Computed values

With r2SCAN+rVV10 fit to orders, we obtain for cesium manganese iodide (CsMnI₃) [Pm3̄m, No. 221] a magnon bandwidth from energy mapping of 17 meV, a Curie-Weiss temperature from energy mapping of -273 K and a spin-wave velocity vsw from exchange constants fitted to different magnetic orders of 8.3 km/s. In experiments on CsMnI3 (P63/mmc), the Curie-Weiss temperature is -165 K (Curie-Weiss fit above 195 K, magnetic susceptibility).
With r2SCAN+rVV10, we obtain for lanthanum yttrium sulfide (LaYS₃) [Cmc2₁, No. 36] a theoretical density of 4.48 g/cm3, a decomposition energy ΔEd (compound minus competing phases) of 117 meV atom⁻¹ and an E_coh per atom of 5.94 eV per atom.
Calculations on CsCl-type SrCd with r2SCAN meta-GGA yield a theoretical density of 5.03 g/cm3, a decomposition energy ΔEd (compound minus competing phases) of -28 meV atom⁻¹, an E_coh per atom of 1.77 eV per atom and a DOS at EF of 0.69 per eV per atom.
Calculations on ZrSF [P4/nmm] with DFT (PBE) yield an atomic volume of 15 Å³ per atom.
With r2SCAN meta-GGA, we obtain for C3H7O3Br [P1] a total magnetic moment per atom of 0.0 μB per atom.
Calculations on Cs₂Tc(PO₄)₂ [P3̄, No. 147] with r2SCAN meta-GGA yield a calculated Eg of 2.0 eV.
With r2SCAN meta-GGA, we obtain for Zr2Pt2Sn [P42/mnm] an atomic volume of 19 Å³ per atom.
With r2SCAN meta-GGA, we obtain for Cu₄Mn₇O₁₆ [C2/m, No. 12] a maximum atomic magnetic moment μ_max of 2.89 Bohr magnetons, a magnetization of 0.89 T and an energy of the lowest non-ferromagnetic order relative to the ferromagnetic state of 10 meV per magnetic atom.
Calculations on half-Heusler HoAuPb with vdW-DF3-opt2 yield a formation enthalpy of -0.7 eV per atom.
With r2SCAN meta-GGA, we obtain for LaRe₂Si₂ [I4/mmm, No. 139] a bulk modulus K of 138 GPa.
With r2SCAN meta-GGA, we obtain for SrCo3O5 [Cmcm] a formation enthalpy of -1.6 eV per atom.
With r2SCAN meta-GGA, we obtain for Mg₃Ag [P6₃/mmc, No. 194] a theoretical density of 3.60 g/cm3, a decomposition energy ΔEd (compound minus competing phases) of 25 meV atom⁻¹, an E_coh per atom of 2.10 eV per atom and a DOS at EF of 0.29 per eV per atom.
Calculations on KIn₄Cl₅ [P1̄, No. 2] with r2SCAN+rVV10 yield a formation enthalpy of -1.2 eV per atom.
Calculations on ScW₃Re₂B₄ [Pmmm, No. 47] with r2SCAN meta-GGA yield a total magnetic moment per atom of 0.0 μB per atom.
Calculations on KTl₃Cl₄ [P4/mmm, No. 123] with r2SCAN+rVV10 yield a formation enthalpy of -1.5 eV per atom.
Calculations on Ca₂AgBi [Fm3̄m, No. 225] with r2SCAN meta-GGA yield a formation enthalpy of -0.7 eV per atom.